VPd3Au12 (P4/mmm, tetragonal), Zn_Pd (site 2 of 2), 1/6 substitution
functional: DFT-r2SCAN
substitution energy E_sub: -0.1 eV